Calculations on LaRh2Ga2 (space group P4/nmm) with r²SCAN+rVV10 yield a formation energy of -0.88 eV atom⁻¹.